First-principles data

1. monoclinic ZrO<sub>2</sub> [P2<sub>1</sub>/c], Ta dopant on a Zr site complexed with an O interstitial, q = 0, S = 1/2, approximately C1 symmetry: DD-PBE0 on HSE06 geometries (remark: this charge is never the stable one) combined contribution of all oxygen atoms to the net spin magnetisation 1.04 electrons, combined contribution of all tantalum atoms to the net spin magnetisation 0.00 electrons, combined contribution of all zirconium atoms to the net spin magnetisation -0.04 electrons
2. tetragonal TiSrO<sub>3</sub>, Ru dopant on a Ti site, net charge 0, spin quantum number 1, approx. C1 local symmetry: HSE06 (remark: some of the distortion may be the host's own) combined contribution of all oxygen atoms to the net spin magnetisation 0.53 electrons, combined contribution of all ruthenium atoms to the net spin magnetisation 1.45 electrons, combined contribution of all strontium atoms to the net spin magnetisation 0.00 electrons, combined contribution of all titanium atoms to the net spin magnetisation 0.01 electrons